Crystal; Space group; System; Theory; Remark; Result
HfNiP; Pnma, No. 62; (0 1 0) facet, 3.7 Å film; TM; -; N(E) within ~0.2 eV of EF 0.745 states/eV per atom
Sr4ZnIn3; P4/mmm, No. 123; (1 1 0) facet, 11.1 Å film; PBEsol; -; E_surf 0.54 J/m^2
Rh3Bi2S2; I213; neutral H interstitial, 28-atom cell, from the pure elements; PET-OMat-S (machine-learned potential); doubtful; defect formation enthalpy ΔHf 0.50 eV
Pd13Te3; Fd-3m, No. 227; selenium-for-tellurium substitution (Se_{Te}) (site 1 of 2), 1 in 6; r²SCAN+SOC; doubtful: it includes the strain energy of another functional's geometry; energy of substitution 0.34 eV
BaSrSe2O6; R-3, No. 148; neutral hydrogen interstitial (H_{i}), 30-atom cell, from the pure elements; HSE06; -; defect formation enthalpy ΔHf 0.60 eV
Hf2CuIn; I4/mmm, No. 139; -; PET-OMat-S (machine-learned potential); -; mean atomic volume 19.2 Å^3/atom
YIn3Te4; R-3m; neutral Te vacancy (next to 3 In and 3 Y), 32-atom cell, from the pure elements; HSE06; doubtful: it includes the strain energy of another functional's geometry; defect formation enthalpy ΔHf 2.87 eV
Ti2WCu4Al; P21/m; (001) surface, 11.3 Å film; PBEsol; -; E_surf 2.17 J/m^2
aluminium niobate; P2, No. 3; phosphorus-for-oxygen substitution (P_{O}) (site 4 of 6), 1 in 24; HSE06; doubtful: differences from other cells or methods may come from unequal k-meshes, smearings or other settings; largest single-site spin moment (m_max) 0.494 μ_B
LaYCo2; Amm2, No. 38; neutral antisite cobalt on the yttrium sublattice (Co_{Y}), 28-atom cell; r²SCAN; -; "N(E) within ~0.4 eV of EF 0.867 states/eV per atom; DOS spin polarization near EF -23.40 %; total spin magnetic moment of the cell 13.81 μ_B; largest single-site spin moment (m_max) 2.059 μ_B"
Ca2Au6Sb; P-3m1, No. 164; (10-10) facet, 5.5 Å film; HSE06; doubtful; N(E) within ~0.2 eV of EF 0.358 states/eV per atom
TaTiNi10; C2/m, No. 12; -; r²SCAN; -; calculated band-gap energy 0.00 eV